RPBE run on Mo substituting for Si at the coincidence interface of tetragonal MoSi2(110) with TiN(001), one antisite atom per 1.06 nm², matched at 6:12 surface cells, rotated by 1.7°, TiN strained by 2.7% and -3.8% (remark: not checked against measurements; an idealized interface, with no sites tried inside the TiN) finished: segregation energy from a substitutional site in bulk MoSi2 (negative if bound) (most stable site) = -3.93 eV
DFT-PBEsol run on Al substituting for Mo at the (211) twin boundary in C11b MoSi2, one solute atom per 0.85 nm² (remark: not checked against measurements) finished: segregation energy from a substitutional site in bulk MoSi2 (negative if bound) (most stable site) = -1.59 eV
RPBE run on Cl substituting for Si at the metastable form of the coincidence interface of tetragonal MoSi2(110) with O-terminated α-quartz SiO2(0001), solute coverage 1 atom per 1.59 nm², 9:7 coincidence cell, 19° rotation, SiO2 strained 4.4% and 4% (remark: not checked against measurements; an idealized interface, with no sites tried inside the SiO2; the partner has distorted; the clean interface may be only metastable; the solute relaxes over 1 Å off that site) finished: segregation energy from a substitutional site in bulk MoSi2 (negative if bound) (most stable site) = -3.98 eV
DFT-r2SCAN run on Mo substituting for Si at the coincidence interface of tetragonal MoSi2(110) with bcc Ta(110), substituting on the most compressed Si site, one antisite atom per 1.06 nm², matched at 3:7 surface cells, rotated by 24.7°, Ta strained by 1.4% and -3.1% (remark: not checked against measurements; an idealized interface, with no sites tried inside the Ta) finished: segregation energy from a substitutional site in bulk MoSi2 (negative if bound) = -0.72 eV
DFT-r2SCAN run on C substituting for Si at the coincidence interface of tetragonal MoSi2(110) with β-Si3N4(0001), substituting for Si 2.1 Å from the interface plane, one solute atom per 0.53 nm², matched at 3:1 surface cells, rotated by 29.9°, Si3N4 strained by 3.1% and 2.8% (remark: not checked against measurements; an idealized interface, with no sites tried inside the Si3N4; the solute relaxes over 1 Å off that site) finished: segregation energy from a substitutional site in bulk MoSi2 (negative if bound) = -1.18 eV
DFT-r2SCAN run on As substituting for Si at the tetragonal MoSi2(110)/Ta-terminated WC-type TaN(0001) coincidence interface, substitution at the most compressed Si site, coverage one solute per 0.71 nm², 4 and 9 surface cells matched, relative rotation 0.1°, TaN strained 2.8% and 2.5% (remark: not checked against measurements; an idealized interface, with no sites tried inside the TaN) finished: segregation energy from a substitutional site in bulk MoSi2 (negative if bound) = 0.10 eV
DFT-r2SCAN run on S substituting for Si at the coincidence interface of tetragonal MoSi2(110) with N-terminated wurtzite AlN(000-1), substituting on the most compressed Si site, one solute atom per 0.71 nm², matched at 4:9 surface cells, rotated by 0.1°, AlN strained by -2.8% and -3.1% (remark: not checked against measurements; an idealized interface, with no sites tried inside the AlN) finished: segregation energy from a substitutional site in bulk MoSi2 (negative if bound) = -1.18 eV
DFT-r2SCAN run on S substituting for Si at the coincidence interface of tetragonal MoSi2(110) with Si-terminated 3C-SiC(111), substituting on the most compressed Si site, one solute atom per 0.71 nm², matched at 4:9 surface cells, rotated by 0.1°, SiC strained by -2% and -2.3% (remark: not checked against measurements; an idealized interface, with no sites tried inside the SiC) finished: segregation energy from a substitutional site in bulk MoSi2 (negative if bound) = -1.05 eV
DFT-r2SCAN run on Cl substituting for Mo at the coincidence interface of tetragonal MoSi2(110) with Ti(0001), A = 0.71 nm² per solute, coincidence lattice of 4:9 surface meshes, azimuthal rotation 0.1°, Ti strained by 2.8% and 2.5% (remark: not checked against measurements; an idealized interface, with no sites tried inside the Ti) finished: segregation energy from a substitutional site in bulk MoSi2 (negative if bound) (most stable site) = -4.59 eV
r²SCAN+rVV10 run on S substituting for Si at the coincidence interface of tetragonal MoSi2(110) with two sheets of graphene, substituting on the most open Si site, one solute atom per 0.71 nm², matched at 4:13 surface cells, rotated by 13.9°, graphene strained by 2.1% and 1.8% (remark: not checked against measurements; an idealized interface, with no sites tried inside the graphene; the solute relaxes over 1 Å off that site) finished: segregation energy from a substitutional site in bulk MoSi2 (negative if bound) = -2.00 eV